Calculated properties

compound	symmetry	method	remark	mixing energy relative to Sb<sub>2</sub>Te<sub>3</sub> and Bi<sub>2</sub>Te<sub>3</sub> in the P-3m1 structure [meV/atom]
BiSbTe3	C2/m	HISS	doubtful: it includes the strain energy of another functional's geometry	1.109